Computed values

* uncharged aqueous species [Sr(C₆H₆O₇)(H₂O)₆], dodecahedral, singlet, ligand bound by 2 carboxyl O, protonated at alcohol O and carboxyl O; ligand, in any protonation state: citrate: ωB97M-V/SMD//B3LYP-D4 with no outer waters Sr charge in Knizia's intrinsic atomic orbital scheme 1.77 e, intrinsic atomic orbital charge on the citrate ligand -1.85 e, IAO charge per coordinated H2O (avg.) 0.01 e, intrinsic atomic orbital (IAO) charge of the most positive hydrogen 0.424 e